Simulation summary

Task: estimate the r2SCAN on HSE06 geometries result for an oxygen interstitial in bixbyite yttria (charge -1, spin 1/2, about C1 symmetry, nucleus: Y with 7 O at 2.25 to 2.46 Å, 2.46 Å from the atom with the most spin) (remark: this charge is never the stable one; the isotropic part lacks core polarization).
Answer: A$_{iso}$(⁸⁹Y) 0.41 MHz and A$_{dip}$(⁸⁹Y) (A∥ = A$_{iso}$ + 2A_dip) -1.57 MHz